DFT results

ScAlB4 [#65] | r2SCAN | modulus of elasticity in shear 156 GPa | E-modulus 368 GPa | Poisson ratio 0.18 | density ρ 3.41 g/cm^3 | modulus of hydrostatic compression 189 GPa | universal anisotropy index (5G_V/G_R + K_V/K_R − 6) 1.1
La3Cu4Al4 [I-43m] | r2SCAN | wavelength of the reflectance dip 670 nm | reflectance at the dip minimum 51 %
BaRu(BO3)2 [R-3c] | r2SCAN | O 2p orbital occupancy per atom 4.9 | centroid of the occupied O 2p PDOS (E_VBM = 0) -4.75 eV
Sr14Al8Ge3 [#148] | r2SCAN | mean net atomic charge of Sr from Bader analysis 1.26 e | mean net atomic charge of Al from Bader analysis -1.28 e | mean net atomic charge of Ge from Bader analysis -2.47 e